## the Σ35 (513)[11-2] symmetric tilt grain boundary in diamond-cubic Si
r2SCAN results
remark: not checked against measurements
work of separation (W_sep): 2.96 J/m^2